Calculated properties

BiSc4SbSe2 [No. 10]; r2SCAN; d_NN(Sc–Se): 2.76 angstrom; d_NN(Sc–Sb): 2.90 angstrom; d_NN(Sc–Bi): 2.94 angstrom